CN₂NbTa₅ [P1]
functional: PBE
mass per unit volume: 14.07 g/cm³
mean distance to the closest neighbouring atom: 2.170 Å
length of lattice vector a: 4.951 Å
cell length b: 5.340 Å
c: 5.346 Å
mean separation ⟨d⟩ between nitrogen and its 6 closest neighbors: 2.171 Å